Formula & System & Method & Substitutional energy [eV] \\
\hline
L21 AlFeCo2 & Li substituting for Fe, 1-in-8 replacement & r²SCAN & 2.0 \\
orthorhombic ZnCu2GeS4 & B substituting for Ge, 1-in-4 replacement & r²SCAN & 0.3 \\